DFT results

pristine Ru(0001), reaction HfCp(NMe2)3 → Hf(C5H5)(NMe2)2* + NMe2* (HfCp(NMe2)3 = (cyclopentadienyl)tris(dimethylamido)hafnium) at a full inhibitor layer of hexafluoroacetylacetone (enol) (bound by Hhfac → C5HO2F6* + ½ H2; 2.5 per nm²), lateral cell area 1.57 nm², under 10 Pa of gas; transition-state theory on rev-vdW-DF2//r2SCAN+rVV10 (remark: not checked against measurements; from a constrained structure, not a true saddle; the inhibitors move aside, over an unknown barrier; with estimated vibrations); lg(k/s⁻¹) for the reaction starting from the adsorbed state, 250 °C -18.5
amorphous HfO2 with 6.7 OH per nm², reaction O-[C3H9Si]* + MoCl5 → O-MoCl4* + [C3H9Si]Cl at a full inhibitor layer of (dimethylamino)trimethylsilane (bound by SiMe3(NMe2) + H* → SiC3H9* + C2H7N; 2.5 per nm²), less one molecule per cell,, 1.19 nm² cell, gas at 10 Pa; transition-state theory on HSE06-D3(BJ)//r2SCAN+rVV10 (remark: not checked against measurements; one patch of a glass that a learned potential made; other bonds change too; with estimated vibrations); lg(k/s⁻¹) for the reaction starting from the adsorbed state, 400 °C -5.9
a-Al2O3 slab with 7.2 surface OH per nm², reaction [C4H12NSi]* + Mo(CO)6 → [C4H12NSi]Mo(CO)5* + CO at a full inhibitor layer of bis(dimethylamino)dimethylsilane (bound by SiMe2(NMe2)2 + H* → SiC4H12N* + C2H7N; 1.8 per nm²), less one molecule per cell,, lateral cell area 1.11 nm², under 10 Pa of gas; transition-state theory on ωB97M-V//r2SCAN+rVV10 (remark: not checked against measurements; one patch of a glass that a learned potential made; the slab has a lower form; with estimated vibrations); lg(k/s⁻¹) for the reaction starting from the adsorbed state, 250 °C -3.2
amorphous SiO2 with 4.1 OH per nm², reaction O-H* + Ru(dmbd)(CO)3 → O-Ru(CO)3(dmbd·H)* (Ru(dmbd)(CO)3 = tricarbonyl(2,3-dimethylbutadiene)ruthenium) at a full inhibitor layer of trimethoxy(propyl)silane (bound by Si(nPr)(OMe)3 + H* → SiC5H13O2* + CH4O; 2.8 per nm²), 1.45 nm² cell, gas at 10 Pa; transition-state theory on rev-vdW-DF2//r2SCAN+rVV10 (remark: not checked against measurements; from a constrained structure, not a true saddle; one patch of a glass that a learned potential made; the slab has a lower form; with estimated vibrations); lg(k/s⁻¹) for the reaction starting from the adsorbed state, 250 °C -43.4
amorphous Si3N4 with 4.3 NH2 and 4.3 NH per nm², reaction [C4H8O]* + Mo(CO)6 → [C4H8O]Mo(CO)5* + CO at a full inhibitor layer of butanal (bound by butanal → C4H8O*; 0.9 per nm²), 1.16 nm² cell, gas at 10 Pa; transition-state theory on rev-vdW-DF2//r2SCAN+rVV10 (remark: not checked against measurements; a higher saddle may lie on the way; from a constrained structure, not a true saddle; its edge-sharing tetrahedra may be unusually reactive; one patch of a glass that a learned potential made; the slab has a lower form; with estimated vibrations); lg(k/s⁻¹) for the reaction starting from the adsorbed state, 250 °C -11.1